crystal, space group, system, theory, quadrupole coupling eQVzz/h of ²⁷Al [MHz], field-gradient asymmetry η, net spin on the atom (in its Voronoi cell) [electrons], net s spin on the atom (in its PAW sphere) [electrons], net p spin on the atom (in its PAW sphere) [electrons], net d spin on the atom (in its PAW sphere) [electrons]
wurtzite AlN, P63mc, "Y on Al's site next to interstitial N, charge +2, spin 1/2, about C1 symmetry, nucleus: Al with 4 N at 1.82 to 1.96 Å, 2.79 Å from the atom with the most spin", HSE06 hybrid DFT, 19.6, 0.23, 0.027, 0.003, 0.015, 0.008